DFT results

anatase-type zirconia; DFT (PBEsol); theoretical band-gap energy: 3.90 eV [experimental value: ZrO2 (phase not stated): band gap = 5.8 eV]